DFT results

chalcopyrite AgAlS$_{2}$ by HSE06 => magnetic moment 0.00 μB/atom
tetragonal Al$_{4}$MgSc$_{5}$ [P4/mmm] by r2SCAN => spin polarisation of the current, negative for the minority spin 0.00 %, lowest plasma frequency of any direction 2.29 eV, highest plasma frequency of any direction 3.32 eV, resistivity times mean free path 21.7 10⁻¹⁶ Ω m², resistivity times mean free path, along the best axis 17.4 10⁻¹⁶ Ω m², resistivity times mean free path, along the worst axis 43.5 10⁻¹⁶ Ω m²